First-principles data

| Compound | Space group | Method | Electron effective mass for density of states calculations [m_0] | Effective DOS N_c (T = 300 K) [cm⁻³] | ΔE to next CB [eV] | Effective mass of a hole (m*_h) [m_0] | Effective hole mass for density of states calculations [m_0] | Hole effective density of states (Nv) at room temperature [cm⁻³] |
|---|---|---|---|---|---|---|---|---|
| Ca2N3Nb | C2/c | r2SCAN meta-GGA | 0.99 | 2.5e+19 | 0.56 | 0.64 | 0.83 | 1.9e+19 |
| Br6CaGeTl2 | R3 | r2SCAN+rVV10 | 1.2 | 3.1e+19 | 0.18 | 2.0 | 1.7 | 5.6e+19 |